Simulation summary

According to PBEsol (partly with r2SCAN force constants) + T-matrix and Boltzmann transport, W on Ga's site in wurtzite GaN (space group P63mc) (charge +1, 2 unpaired electrons, no free-carrier scattering, averaged over directions) (remark: the same calculation in r2SCAN missed its lab check on dopants that give free carriers; the defect's scattering is probably a little low; leaves out scattering by the defect's spin or reorientation; from a small supercell, whose images affect the defect strongly) has a defect concentration n$_d$ that lowers κ$_L$ by 10% at 300 K of 2.9e+18 cm⁻³ and a defect concentration n$_d$ that lowers κ$_L$ by 50% at 300 K of 5.4e+19 cm⁻³. At the r2SCAN ΔSCF level, a Ga atom (with a share of the trapped electrons; neighbours O at 1.87, 1.94 and 1.98 Å; nearest metal In at 2.69 Å; 2.42 Å from the defect) at interstitial H (charge -1; as a hydroxyl; nearest metals Ga at 2.4 Å, Ga at 2.7 Å, Ga at 2.7 Å, Zn at 2.7 Å and Zn at 2.7 Å) in a-In–Ga–Zn–O with cation ratio In:Ga:Zn = 1:3:2 (remark: not checked against measurements; a learned potential made the glass; metals trap two of the electrons, and in HSE06 such forms are almost never as stable as charge +1; includes a lasting rearrangement of the glass; without the cell's charged background, about 0.2 eV higher per unit of positive charge) shows a Ga 2p core-level binding energy shift relative to the Ga average in the defect-free film of -0.09 eV.